DFT results

At the r²SCAN level, an In atom (bonded to 5 O; to 6 O without the defect; 2.22 Å from the defect) at an O vacancy (charge +2; the missing O was bonded to 2 In and 2 Zn; nearest metals In at 2.1 Å, In at 2.2 Å, Zn at 2.4 Å, Zn at 2.7 Å and Zn at 3.3 Å) in amorphous In-Zn oxide (In:Zn = 1:1) (remark: not checked against measurements; a learned potential made the glass; without the cell's charged background, about 0.2 eV higher per unit of positive charge; with the core hole its sign may differ) shows an In 1s XPS binding energy shift (initial-state approximation) referenced to the mean of all In sites in the defect-free film of 0.13 eV and a defect-induced initial-state shift in the In 1s binding energy of the same atom of 0.54 eV.
According to ωB97M-V/SMD//B3LYP-D4, the aqueous cleavage of the Si-O bond of Si(OSiH3)(OH)2-OH (a cluster model of SiO2) by OH⁻ (3 additional explicit water molecules, 1 M etchant, associative mechanism) (remark: this method missed its lab check) has a G_rel of the reactant complex (RC) at 25 °C, with the infinitely separated reactants set to zero of -16.1 kJ/mol, a ΔG‡(TS1) vs. separated reactants (Si–O formation, 25 °C) of 34.5 kJ/mol, a ΔG(INT) vs. separated reactants (adduct, 25 °C) of 4.5 kJ/mol, a ΔG(TS2, Si–O cleavage + H transfer) vs. separated reactants at 25 °C of 37.9 kJ/mol and a ΔG of the product complex vs. separated reactants (25 °C) of -16.4 kJ/mol.
According to harmonic transition-state theory on RPBE//rev-vdW-DF2, the reaction Ru(acac)2(CO)2* → Ru(CH3C(O)CC(CH3)O)(acac)(CO)2* + H* on Al-terminated RuAl(100) precovered with 22.3 Ru per nm² (1.61 nm² cell, acac: acetylacetonate) (remark: the program warned about an electronic state; the search may have missed a lower arrangement of the layer; may be too fast, as any rise to the separated fragments isn't counted) has a lg(k_fwd/s⁻¹) at 200 °C of 5.9, a lg(k_fwd/s⁻¹) at 300 °C of 7.2, a lg(k_fwd/s⁻¹) at 400 °C of 8.1 and a reactive sticking coefficient at 300 °C (log10) of -0.3.
According to PBEsol on HSE06 geometries, a Mn substitutional on Si in sinoite (Si2N2O) (charge +1, spin 1, about C1 symmetry, nucleus: Mn with 1 O at 1.68 Å and 3 N at 1.75 to 1.76 Å, part of the defect and with the most spin) has an integrated spin magnetization in the atom's Voronoi volume of 1.635 electrons.
According to DD-PBE0 on HSE06 geometries, a complex of an Al substitutional on Zr and an Al substitutional on Zr in monoclinic ZrO2 (space group P21/c, No. 14) (charge -1, spin 1/2, about C1 symmetry, nucleus: O with 1 Al at 1.92 Å and 1 Zr at 2.22 Å, with the most spin) (remark: this charge is never the stable one) has a ¹⁷O A_iso of -54.1 MHz, a ¹⁷O anisotropic hfi parameter (A∥ − a)/2 of -114 MHz, an eQV_zz/h at the ¹⁷O nucleus of -12.6 MHz and an integrated spin magnetization in the atom's Voronoi volume of 0.749 electrons.
At the HSE06 level, a Si dangling bond (backed by one Ge, one O and one Si) with added F near the interface of SiO2 on Si0.5Ge0.5(001) strained to Si (at a depth of 0.7 Å in the Si0.5Ge0.5 from interface 2) (remark: one site in one model; the site was built around H, so may be tight; a lower structure may be missing; not checked against measurements) shows a F binding energy at fixed charge state q = 0 (free-atom reference, positive = bound) of 5.60 eV, an energy gain upon attaching an isolated fluorine atom with the electron chemical potential at the VBM of Si0.5Ge0.5 of 5.48 eV, an E_bind(F) (isolated-atom reference, exothermic positive, EF at midgap of Si0.5Ge0.5) of 5.60 eV and a binding energy with respect to free atomic fluorine for a Fermi level at the Si0.5Ge0.5 conduction-band edge (positive means favourable) of 5.60 eV.
At the rev-vdW-DF2 level, surface decomposition of SiH2I2* to SiH2I* + I* on the Si termination of Mo5Si3(110) (remark: this method missed its lab check; the barrier may be too low, as DFT didn't follow the whole path; it probably has a faster way to split) shows an energy barrier for the surface reaction from the adsorbed initial state of 0.44 eV and an apparent activation energy relative to the gas-phase reactant of -1.63 eV.
At the r²SCAN level, an O atom (bonded to 2 In and 2 Ga at 1.90 to 2.47 Å) in amorphous InGaZnO_x (In/Ga/Zn molar ratio 1/3/2) (no defects, quench #6) (remark: such values missed their lab check; a learned potential made the glass) shows an electric quadrupole coupling constant C_Q of the O-17 nucleus of -3.30 MHz and an EFG asymmetry parameter η of 0.73.